Task: estimate the PET-OMat-S (machine-learned potential) result for ScSnGeSbSe5 (P3m1) (remark: doubtful: it includes the strain energy of another functional's geometry).
Answer: ΔE_mix vs. P3m1 ScGe₂SbSe₅ and P3m1 ScSn₂SbSe₅ 2.140 meV atom⁻¹